Computed values

r²SCAN+rVV10 run on AlPO4 [I-4] finished: bulk modulus = 22 GPa [expt.: AlPO4 (berlinite, P3121): bulk modulus 29.3 GPa (298 K, adiabatic, constant electric field)]
r²SCAN+U run on VMnCuO4 [Cmcm] finished: computed Kane parameter Ep for the transition across the lowest direct bandgap = 0.09 eV, computed offset of the absorption edge above Eg = 0.14 eV, birefringence (λ = 589 nm) = 0.952, refractive index at 589 nm = 3.24
r²SCAN, with independent particles run on Sn3Pt2 [P6_3/mmc] finished: imaginary part of the film's refractive index at 193 nm = 2.09, optical constant n of the film at a wavelength of 193 nm = 1.41, thickness needed to block 193 nm light to OD 3 = 52 nm
DFT-r2SCAN run on In2CaO4 [Pnma] finished: bulk modulus = 150 GPa
DFT-r2SCAN run on GdCa4Se5 [I4/m] finished: magnetic moment per atom = 0.00 Bohr magnetons per atom
Meep, on r²SCAN with the gap of HSE06 run on ScNaO2 [R-3m] finished: wire grid polarizer contrast ratio at 193 nm = 17.5 dB, transmission of the wire grid at 193 nm = 35 %
Boltzmann equation in r²SCAN run on Al4GaSb5 [Imm2] finished: fraction of the phonon thermal conductivity carried by interband tunneling at 300 K (r2SCAN BTE) = 0.44 %, κL,max/κL,min at 300 K (r2SCAN, BTE) = 1.31, minimum over directions of the r2SCAN lattice thermal conductivity (LTC) at 300 K = 33.2 W/(m K), average phonon linewidth-to-frequency ratio at 300 K from the Boltzmann transport equation with r2SCAN = 0.30 %, direction-averaged lattice contribution to the thermal conductivity at 300 K from Boltzmann transport theory at the r2SCAN level = 38.02 W/(m K)
DFT-r2SCAN run on TlAg4Ac [F-43m] finished: formation enthalpy = -0.22 eV atom⁻¹
DFT-r2SCAN run on Hf3N [R-3c], (0001) surface finished: vacuum work function = 4.48 eV
r²SCAN+U run on PtCoNd2O6 [P2_1/c] finished: mean free path at which the normalized cumulative κph reaches 0.5 at 300 K in r²SCAN+U BTE calculations = 42.1 nm, 4-phonon to total scattering rate ratio τ_4ph⁻¹/τ_tot⁻¹ for heat-carrying modes (phonon BTE, r2SCAN+U, 300 K) = 4.3 %, fraction of bulk lattice thermal conductivity retained at a grain size of 50 nm (300 K, r2SCAN+U) = 55.1 %
DFT-r2SCAN run on Co3Mo (10-11) [P-6m2] finished: surface formation energy = 2.19 J m-2
r²SCAN+rVV10 run on Sn3BaS4 [P2_1/c], temperature: 300 finished: c-axis phonon thermal conductivity κph at T = 300 K (Boltzmann transport equation, r²SCAN meta-GGA) = 0.74 W/(m K)